Ba3Sn2 (P43212), +0.5% uniaxial strain along [001] by r2SCAN -> elastic strain energy 0.095 meV per atom, uniaxial tensile stress (negative in compression) 0.219 GPa
Sb2SeTe2, sheet by PET-MAD-S 1.6 (machine-learned potential) -> average two-dimensional elastic modulus E2D 52.93 N/m